formula; symmetry; system; functional; result
ScGa₇N₈; Cm; (110) face, ScGa-terminated, with 2 N beneath and, on the other side, terminated by 2 Ga, with 2 N and 2 N beneath; r²SCAN; "surface energy γ̄ (mean of top and bottom surfaces) 2.55 J/m^2; average isotropic surface stress (positive = tensile) 0.7 N/m"
CuMg₂AlSe₄; I4̄2m; Li incorporated on the Mg sublattice; HSE06; "(0/−) acceptor level above the valence band 0.43 eV; (0/−) acceptor level below the conduction band 2.28 eV"
β-Sr2SiO4; P21/c; (10-1) surface, ending in 2 O over O, from the bulk band edges; r²SCAN; conduction band minimum below the vacuum level 0.27 eV
AlₓGa₁₋ₓP (x = 0.369); F4̄3m; statistically disordered mixed crystal; r²SCAN; "mixing energy 2.7 meV atom⁻¹; symmetric Margules parameter W 0.023 eV per shared site; density 3.46 g/cm³; volume expansion relative to Vegard's rule 0.0 %"
SrAgBiSe3; P21/m; (001) surface, ending in Se over BiSe, from the bulk band edges; r2SCAN+rVV10; conduction band minimum below the vacuum level 4.31 eV
pyrite-type magnesium fluoride; -; (111) face, terminated by 3 F, with Mg₄F₂ beneath, from the bulk band edges; HSE06; conduction band minimum below the vacuum level 1.65 eV
Sr₃AlSb₃; Cmce; Al self-interstitial, at the allowed chemical potentials that minimize its formation energy; r2SCAN+rVV10 with HSE06 band edges; "defect formation energy at the valence band maximum (q = +3) 0.43 eV; defect formation energy at the valence band maximum (q = +2) 0.76 eV; defect formation energy at the valence band maximum (q = +1) 1.21 eV; defect formation energy at the valence band maximum (q = 0) 2.21 eV"
clinopyroxene magnesium metagermanate; C2/c; (001) face, O-terminated, with 2 O beneath; r²SCAN; surface energy σ 1.43 J/m^2